Simulation summary

Q: What does r2SCAN+rVV10 give for a surface Ru atom (bonded to H, O and 9 Ru; 1.1 Å below the adsorbate-free surface's top heavy atom) beside the adsorbed product of the step RuCp2 → C10H9Ru* + H* (RuCp2 dissociates at a C-H bond of a ring) on O(2×2)/Ru(0001) surface with hcp-site O at 1/4 ML coverage (at a coverage of 0.99/nm²) (remark: the product may have lower forms)?
A: The ruthenium–hydrogen bond length is 1.94 angstrom, the ruthenium–oxygen bond length is 2.01 angstrom, the d_min(Ru–Ru) is 2.58 angstrom and the length of the longest ruthenium–ruthenium bond is 2.81 angstrom.